Q: What does DFT-r2SCAN give for CsNa2BO3 (Pmmn)?
A: The net magnetic moment μ is 0.00 μB per atom.

Task: estimate the DFT-r2SCAN result for MnCr2O6 (P42/mnm).
Answer: net magnetic moment μ 0.78 μB per atom

Q: What does DFT-r2SCAN give for LaAu2Al2 (P4/nmm)?
A: The net magnetic moment μ is 0.00 μB per atom.

Task: estimate the DFT-r2SCAN result for La3Ni2Pd2Zn4 (Immm).
Answer: net magnetic moment μ 0.00 μB per atom